With r²SCAN+rVV10, we obtain for vanadium on W's site beside O on Se's site in free-standing monolayer 2H-WSe2 (remark: not checked against measurements) a formation energy when neutral (from bcc V, O2 gas, bcc W and solid Se) of -2.20 eV. Calculations on substrate-free 1L 2H-MoS2 with one Fe adatom with hybrid DFT (HSE06) (remark: a hybrid suits the metal reservoir poorly; not checked against measurements) yield a neutral defect formation energy referenced to bcc Fe of 2.50 eV.